formula & space group & case & method & remark & result \\
\hline
interstitial H near the SiO₂/Si₀.₇₅Ge₀.₂₅(110) interface, with the Si₀.₇₅Ge₀.₂₅ strained to Si & - & 4.3 Å into the amorphous SiO2 from interface 1, bonded to 1 Si at charge +1, bonded to 1 Si at charge -1 & HISS & one site in one model; one charge is only metastable; its rebonding leaves an atom further out short of a bond; the same calculation in HSE06 missed its lab check & transition level above valence band of Si0.75Ge0.25 (+1/0) 1.63 eV; transition level above valence band of Si0.75Ge0.25 (0/-1) -0.43 eV \\
single niobium adatom at the B-type step edge, with its triangular microfacet, on copper (111) & - & - & transition-state theory on RPBE with r2SCAN+rVV10's prefactor & the same calculation in r2SCAN+rVV10 missed its lab check on barriers; the adatom is metastable, as it's lower once it enters or rearranges the surface; functionals disagree on its spin & rate per path of hopping along the step's foot (25 °C) 1e+09 s⁻¹; rate per path of hopping along the step's foot (100 °C) 4.7e+09 s⁻¹; rate per path of hopping along the step's foot (250 °C) 2.7e+10 s⁻¹; rate per path of hopping along the step's foot (400 °C) 6.9e+10 s⁻¹ \\
the reaction SiH3CH3* → SiH2CH3* + H* on Si-terminated tetragonal MoSi2(112) precovered with 16.9 F per nm² & - & 1.24 nm² cell & harmonic transition-state theory on optB88-vdW//rev-vdW-DF2 & the same calculation in rev-vdW-DF2 missed its lab check on clean surfaces' barriers; the surface itself rearranges; the layer rearranges into a higher form than its reference, and a lower one may exist; an adsorbed state may be short-lived; the layer has a lower arrangement that the search missed; may include a further rebuilding of the surface; only an estimate, as no saddle converged & log10 of the backward rate constant in s⁻¹ (300 °C, per site at unit coverages) 5.7 \\
clean Si(111)-(2×2) adatom surface & - & band of the symmetric As-H stretch of AsH2 bonded to Si (one mode per cell) at the reacting site after the step AsH3(g) → AsH2* + H* (at an adatom and the nearest rest atom (bare Si and bare Si)), 1.5 nm² cell & r2SCAN+rVV10 & the product may have lower forms & harmonic wavenumber 2162 cm-1; anharmonic wavenumber (Morse estimate) 2085 cm-1; harmonic wavenumber with D in place of H 1539 cm-1 \\
amorphous In-Ga oxide (In:Ga = 2:1) & - & O atom (bonded to 3 In and 1 Ga at 2.04 to 2.35 Å), defect-free, quenched sample 4 & r2SCAN with semicore states & such values missed their lab check; a learned potential made the glass & quadrupole coupling C_Q of ¹⁷O -1.72 MHz \\
(11̄02) face of alpha-phase Al₂O₃, hydroxylated to 4.1 terminally bound and 4.1 bridge-bonded OH per nm² & - & O atom (bonded to C, and to Al of the surface; accepting an H bond from O) of intact adsorbed acetic acid, coverage 0.82 per nm² & r2SCAN ΔSCF on r2SCAN+rVV10 geometries & a bond of the surface opens & core-level O 1s binding energy (from the vacuum level of the adsorbate-free surface, calibrated to one measured line) 536.47 eV; core-level O 1s binding-energy shift (relative to the substrate's own line) 0.65 eV; initial-state part of the O 1s shift (relative to the substrate's own line) 0.17 eV; final-state (screening) part of the O 1s shift (relative to the substrate's own line) 0.48 eV \\
TaB2 & P6/mmm & In on Ta's site & RPBE on r2SCAN geometries & not checked against measurements & solution energy (against bulk In and bulk Ta) 5.40 eV \\
near-interface O vacancy complexed with 2 H atoms at o-Hf₀.₅Zr₀.₅O₂(100)/a-SiO₂ & - & 1.8 Å into the orthorhombic Hf0.5Zr0.5O2 from interface 1 & r2SCAN & one site in one model; the defect moves or rebonds away from this site; the passivant doesn't stay bonded at the defect; not checked against measurements & binding energy (positive if bound) relative to 2 separate atoms of interstitial H 6.2 Å into the orthorhombic Hf0.5Zr0.5O2 (Fermi level at the VBM of orthorhombic Hf0.5Zr0.5O2) 0.26 eV; binding energy (positive if bound) relative to 2 separate atoms of interstitial H 6.2 Å into the orthorhombic Hf0.5Zr0.5O2 (Fermi level at mid-gap of orthorhombic Hf0.5Zr0.5O2) 0.26 eV \\